First-principles data

β-gallium sesquioxide, calcium–iron complex (CaGa–FeGa), charge +1, spin 3/2, on the Ga site with 6 O at a mean 2.00 Å and the Ga site with 6 O at a mean 2.00 Å, about C1 symmetry by PBEsol on HSE06 geometries (remark: the ground state is unsure) -> summed spin population Σρ(Ca) 0.01 electrons, summed spin population Σρ(Fe) 2.18 electrons, summed spin population Σρ(Ga) 0.03 electrons, summed spin population Σρ(O) 0.78 electrons